At the HSE06 level, a Hf substitutional on Zr (3-fold site) in AlZr$_{3}$C$_{2}$ MAX phase (1 of 24 replaced) shows an electronic density of states near the Fermi level (within about 0.4 eV) of 0.216 states/eV per atom.
At the HSEsol level, a neutral In vacancy (next to 3 Ag, 5 Au and 4 In) in Au5Ag4In3 (space group Cm) (36-atom cell) shows an electronic density of states near the Fermi level (within about 0.4 eV) of 0.235 states/eV per atom.
At the r2SCAN level, Ir$_{4}$Mn (space group #87) (remark: not the ground state) shows an electronic density of states near the Fermi level (within about 0.4 eV) of 0.799 states/eV per atom, an electron spin polarization in an energy window around E$_{F}$ of 28.23 %, a VRH shear modulus G of 182.6 GPa, a VRH-averaged elastic modulus E of 454.6 GPa, a C$_{11}$ of 504.3 GPa and a C$_{12}$ of 187.6 GPa.
According to PBEsol, La3Pt2Ge4 (space group C2/m) has an electronic density of states near the Fermi level (within about 0.4 eV) of 0.532 states/eV per atom, a VRH shear modulus G of 45.61 GPa, a VRH-averaged elastic modulus E of 117.6 GPa and a ν$_{H}$ of 0.290.
According to HISS, AgPtZrMg (space group #216) has an electronic density of states near the Fermi level (within about 0.4 eV) of 0.504 states/eV per atom.
At the vdW-DF2 level, Ni2Au2In (space group C2/c) shows an electronic density of states near the Fermi level (within about 0.4 eV) of 0.618 states/eV per atom.
According to r2SCAN, a Ce substitutional on Hf in rock-salt HfN (1 of 16 replaced) has an electronic density of states near the Fermi level (within about 0.4 eV) of 0.336 states/eV per atom.
At the r2SCAN level, Al$_{3}$Co$_{4}$Ti (space group #139) shows an electronic density of states near the Fermi level (within about 0.4 eV) of 0.421 states/eV per atom, an electron spin polarization in an energy window around E$_{F}$ of 57.84 % and a maximum spin magnetic moment on a single atom of 0.506 μB.
At the r2SCAN+rVV10 level, a Ga substitutional on Sn in SnAuNiSb (space group #156) (1 of 9 replaced) shows an electronic density of states near the Fermi level (within about 0.4 eV) of 0.408 states/eV per atom.
At the HSE06 level, Bi substituting for Se in Cu2HgSnSe2Te2 (space group C2) (1 in 8) shows an electronic density of states near the Fermi level (within about 0.4 eV) of 0.114 states/eV per atom.
At the r2SCAN+rVV10 level, a Pb substitutional on Al (site 1 of 2) in D022 Al$_{3}$Ti (1 of 27 replaced) shows an electronic density of states near the Fermi level (within about 0.4 eV) of 0.399 states/eV per atom.
At the r2SCAN+D3(BJ)-ATM level, an Y substitutional on Ba in Ti$_{6}$Ba$_{2}$O$_{13}$ (space group #12) (1 of 4 replaced) shows an electronic density of states near the Fermi level (within about 0.4 eV) of 0.317 states/eV per atom.